DFT results

| Formula | Space group | System | Theory | Remark | Result |
|---|---|---|---|---|---|
| rhombohedral vanadium(III) oxide (V2O3) | R-3 | substitutional Ti impurity at the vanadium site (Ti_V) (site 2 of 3), 25% Ti-doped | TM | - | DOS within ~0.4 eV of E_F 0.631 states/eV per atom; spin polarisation in the vicinity of the Fermi level 43.29 %; total spin magnetic moment of the cell 4.479 Bohr magnetons; maximum local spin moment 1.579 Bohr magnetons |
| Hf3NiGe2 | Pnma | (100) surface, 5.3 Å film | HSE06 | doubtful | E_vac − E_CBM 4.1 eV |